DFT results

| Crystal | Space group | System | Method | Remark | Result |
|---|---|---|---|---|---|
| SrCaLaFe3O9 | P3m1 | - | hybrid DFT (HSE06) | - | computed bandgap 0.0 eV |
| Sr8Sb5S | I-4 | neutral interstitial Sr (Sr_i), 28-atom cell, chemical potentials of the pure elements | BLYP | doubtful: it includes the strain energy of another functional's geometry | ΔEf 0.7 eV |
| Ba3Fe2BiO9 | P-3m1 | neutral Fe-site vacancy (V_Fe), 30-atom supercell | DFT (r2SCAN) | - | average outward movement of the atoms coordinating the defect site 0.214 Å; largest host-atom relaxation distance 0.299 Å |
| NaCuMnSe2 | Cm | - | revM06 | - | computed width of the largest electronic gap close to EF 3.436 eV; computed E_gap (HOMO-LUMO) 3.436 eV; maximum site-projected spin moment 4.471 μB |
| alpha-Sn(311) slab | - | hydrogen-terminated film, 9.9 Å thick | SCAN+rVV10 | - | E_vac − E_VBM 4.8 eV |
| Mg3La3Cu3As2P4 | Cm | - | WC | doubtful: it includes the strain energy of another functional's geometry | mixing energy relative to MgLaCuP2 and MgLaCuAs2 in the P3m1 structure 1.408 meV per atom |
| Sr2Na4Se3S | Cm | - | DFT (r2SCAN) | - | formation enthalpy -1.7 eV/atom |
| AuCuTeSe3 | P21/m | Sb substituting for Te, 1 in 4 | SCAN+rVV10 | doubtful: it includes the strain energy of another functional's geometry | substitutional energy 0.7 eV |
| Sc3Ru2Co(010) slab | Cmmm | film thickness 13.3 Å | hybrid DFT (HSE06) | - | computed bandgap 0.0 eV |
| NbAgIn | Cmcm | - | PET-OMat-S (machine-learned potential) | - | cell volume per atom 19 Å³ per atom |
| CaPdIn2(001) slab | Cmcm | film thickness 7.7 Å | DFT (r2SCAN) | - | vacuum work function 3.9 eV |
| M-type LuTaO4 | C2/c | Li substituting for Ta, 1 in 4 | CAM-B3LYP | doubtful | computed width of the largest electronic gap close to EF 5.609 eV |
| TaMoN | P4/nmm | - | DFT (LDA) | - | electronic DOS in a window of about ±0.4 eV centered on the Fermi energy 0.281 states/eV per atom |
| AuAg4In | - | (100) film, about 13 Å thick (on the ordered crystal's own axes), with Ni for the outermost Ag | DFT (r2SCAN) | - | electronic DOS in a window of about ±0.2 eV centered on the Fermi energy 0.423 states/eV per atom |
| Ca3GeN | Pm-3m | neutral Ge antisite on the N site (Ge_N), 35-atom cell, chemical potentials of the pure elements | DFT (LDA) | doubtful: it includes the strain energy of another functional's geometry | ΔEf 3.7 eV |
| Sc2Te3 | P-1 | neutral Cu interstitial, 30-atom cell, Te-rich | DFT (r2SCAN) | - | ΔEf 0.8 eV |
| Co2Ni4CuPt3 | C2 | - | EAM (force field) | - | cell volume per atom 12 Å³ per atom |
| NaLiZnO2 | C2/m | Co substituting for Li, 1 in 6 | DFT (PBEsol) | - | total spin moment per cell 2.074 μB; maximum site-projected spin moment 1.848 μB |
| CoAs2O6(10-11) slab | P-31m | film thickness 6.1 Å | EV93 | not the ground state | E_vac − E_VBM 6.0 eV |
| YNiP | P63/mmc | neutral Y-on-Ni antisite, 36-atom cell, from the pure elements | DFT (PBEsol) | - | ΔEf 3.5 eV |
| Ba2Pt6GeAs | R-3m | Pb atom occupying an As lattice site (Pb_As), sublattice concentration 1/4 | PET-OMAD-S (machine-learned potential) | - | substitutional energy 2.4 eV |
| Ba2Ir3O9 | I23 | - | DFT (LDA) | doubtful: it includes the strain energy of another functional's geometry | formation enthalpy -1.9 eV/atom |
| trirutile NiTa2O6(001) slab | - | film thickness 9.0 Å | DFT (r2SCAN) | - | E_vac − E_VBM 7.1 eV |
| Ga2Al5N7 | R3m | C atom occupying a N lattice site (C_N) (site 1 of 7), C doping level: 14.3% | r2SCAN+rVV10 | - | computed E_gap (HOMO-LUMO) 0.000 eV |